trigonal YOF, lanthanum-on-yttrium substitution, dopant-favourable growth limit, (Δμ_La, Δμ_Y) = (0, -0.19) eV with respect to the elements | r²SCAN with HSE06 band edges (remark: not checked against measurements) | E_form at the VBM (q = 0): 0.34 eV | E_form at the VBM (q = -1): 6.42 eV | defect formation enthalpy with the Fermi energy at midgap: 0.34 eV
isolated Mo adatom on Ru(0001) with 25% Al in the top layer | r²SCAN+rVV10 (remark: not checked against measurements; the program warned about an electronic state; the slab's magnetism may be an artefact; the added element's arrangement is assumed) | lowest-barrier direction's hop activation energy: 1.410 eV
adsorbate-free Ir(111), surface Ir atom (bonded to 9 Ir, and to Br of the adsorbate; level with the adsorbate-free surface's top heavy atom; one of 6 alike) beside reacted Br2 (split into 2 × Br (on Ir)), adsorption density 0.98 nm⁻² | RPBE ΔSCF on r²SCAN+rVV10 geometries (remark: other products may be lower) | binding energy Eb of the iridium 4f7/2 level with respect to the Fermi energy after calibration to one experimental line: 60.46 eV | iridium 4f7/2 core-electron binding energy shift (ΔCEBE) from the same level in the substrate: -0.35 eV
gas-phase dissociative electron attachment e⁻ + SiMeBr2 → SiBr2⁻ + CH3 | PBE0-D3(BJ)//ωB97X-D3(BJ) (remark: not checked against measurements) | thermodynamic threshold (T = 0 K): 0.63 eV
Al in place of Hf at the 180° domain wall on (100) in polar orthorhombic (Pca21) Hf0.5Zr0.5O2, with the tetragonal pattern kept and the polar layers in register, cations ordered in planes that alternate along c, charge -1, defect at (0, 0, 0) of the non-polar parent's cell, one defect per 51 Å² of wall | r²SCAN+rVV10 | shortest bond length of Al at its most favorable position at the domain wall: 1.89 angstrom | Bader atomic charge of Al in the minimum-energy configuration at the domain wall: 2.59 e | shortest Al bond length in the preferred domain: 1.89 angstrom | net atomic charge of Al from Bader analysis, preferred domain: 2.59 e
thermal atomic layer deposition of MoSi2 from Mo(C6H6)2 followed by SiH2I2 on the Si-terminated (112) surface of tetragonal MoSi2, doses: 10 Pa for 2 s then 100 Pa for 10 s, with 5 s purges | a mean-field microkinetic model on r²SCAN+rVV10//rev-vdW-DF2 (worse than guessing on published processes) (remark: this model missed its lab check; the model has no sink for the precursor's carbon, so any that stays limits growth; some by-products' volatility is assumed; saturation is unsure, as dense layers rebuild the surface; no growth of MoSi2, with solid SiC favoured; that may be false, as this functional puts deposition too far uphill; the lack of growth may be false, as a ligand can't leave in the model) | net GPC (Mo, 200 °C): 0.00 atoms/nm² | net GPC (Si, 200 °C): 0.00 atoms/nm²
amorphous multicomponent oxide with In, Ga and Zn cations in a mole ratio of 5:1:6, O atom (neighbours Zn at 2.00 Å (which has 4 O), In at 2.11 Å (5 O), In at 2.17 Å (5 O), In at 2.26 Å (4 O); 2.55 Å from the defect) at an O vacancy holding one H (charge 0; as H on metal; the missing O was bonded to 2 In and 2 Zn; nearest metals In at 1.8 Å, In at 2.0 Å, In at 2.5 Å, Zn at 2.5 Å and Zn at 2.8 Å) | r2SCAN (remark: not checked against measurements; a learned potential made the glass; it may ionize in a larger cell; this form is never the stable one in HSE06) | ¹⁷O Fermi contact term: -39.1 MHz | ¹⁷O hyperfine tensor eigenvalue closest to zero: -30.4 MHz | principal ¹⁷O hyperfine coupling constant of intermediate magnitude: -30.8 MHz | ¹⁷O HFC tensor principal value of greatest magnitude: -56.1 MHz
freestanding HfO2 membrane with (100) faces and 6 cation layers, derived from the antipolar orthorhombic Pbca polymorph, orientation given for a 10.0 × 5.2 × 5.0 Å bulk cell, each surface carrying 2 adsorbed HCl per 26 Å² | one-shot HSE06 on r²SCAN+rVV10 orbitals and geometries (remark: not checked against measurements; sensitive to the arrangement of H; the k-mesh can miss a band edge) | ionisation potential averaged over the two faces: 8.66 eV | electron affinity E_vac − EC (avg. of both sides): 3.37 eV | theoretical VBM–CBM gap (counting any surface states): 5.29 eV
the gas-phase dissociative ionization e⁻ + Pd(allyl)(NH2) → Pd(allyl) + NH2⁺ + 2 e⁻ | r²SCAN-D4//ωB97X-D3(BJ) (remark: not checked against measurements) | thermodynamic threshold (T = 0 K): 14.13 eV
hydrogen-free a-SiOC containing 9 at.% carbon (Si42C10O64 cell), one Cl2 molecule, passing through a ring of 7 Si and 7 O at one periodic cell's bottleneck, centred 2.24 Å from the nearest atom of the undisturbed structure, closest contact 2.63 Å between Cl of the gas and O of the glass | r²SCAN on r²SCAN+rVV10 geometries (remark: not checked against measurements; the glass is a bond-switching model; for the intact gas, which may also react with the glass) | percolation barrier for permeation through the glass, measured from the free gas: 2.32 eV | activation energy for diffusion, from the most stable site to the top of the easiest path through the glass: 2.56 eV
oxygen vacancy in amorphous indium–zinc oxide (In:Zn atomic ratio 1:1), Δμ = 0 relative to ½O2, EF = CBM, sample 6 with 162 atoms | DD-PBE0 (remark: a learned potential made the glass; not checked against measurements) | formation energy E^f[X^q] of the lowest-energy site, q = +2: 2.51 eV | formation energy E^f[X^q] of the lowest-energy site, q = 0: 2.34 eV
amorphous multicomponent oxide with In, Ga and Zn cations in a mole ratio of 1:2:1, O atom (bonded to 2 Ga and 2 Zn; to 2 Ga and 1 Zn without the defect; 2.99 Å from the defect) at an O vacancy (charge 0; the missing O was bonded to 3 Ga; nearest metals Ga at 1.6 Å, Ga at 1.8 Å, Ga at 2.4 Å, Zn at 2.7 Å and Ga at 3.5 Å) | r2SCAN (remark: such values missed their lab check; a learned potential made the glass) | ¹⁷O quadrupolar coupling constant C_Q: -4.05 MHz | ηQ: 0.49
CF3COOH adsorbate on an a-Si2N2O slab (areal densities in nm⁻²: NH2 = 1.7, OH = 3.4, NH = 3.4), coverage 0.85 per nm², reacted: 1 of its O on 1 Si, 1 of its C on 1 N, inserted into a surface bond, and in the surface 1 Si-N bond opened | ωB97M-V//r²SCAN+rVV10 (remark: not checked against measurements; one small patch, and a learned potential made the glass; the surface is metastable, as it has a lower form; other products may be lower) | adsorption energy with surface reaction, referenced to the gas-phase molecule (exothermic negative): -1.42 eV
methylated a-SiO2 representing SiOCH, with surface densities of 2.8 nm⁻² for Si-CH3 and 1.4 nm⁻² for OH, reaction O-H* + Ru(acac)2(CO)2 → O-Ru(acac)(CO)2* + Hacac (Ru(acac)2(CO)2 = bis(acetylacetonato)dicarbonylruthenium) at a full inhibitor layer of (dimethylamino)trimethylsilane (bound by SiMe3(NMe2) + H* → SiC3H9* + C2H7N; 0.7 per nm²), 1.45 nm² supercell | HSE06-D3(BJ)//r²SCAN+rVV10 (remark: not checked against measurements; one patch of a glass that a learned potential made; the slab may have a lower form) | reaction energy from the separated reactants to the adsorbed products: 0.21 eV | reaction energy from the separated reactants to the separated products: 1.38 eV
the gas-phase reaction ZrCl4(PH3) → ZrCl4 + PH3 | r²SCAN-D4//PBE0-D3(BJ) (remark: not checked against measurements) | bond dissociation enthalpy at 298 K: 38.9 kJ/mol
gas-phase reaction Sn(nPr)4 → SnH(nPr)3 + propene | r²SCAN-D4//PBE0-D3(BJ) (remark: not checked against measurements) | reaction enthalpy ΔHr at T = 298 K: 101.6 kJ/mol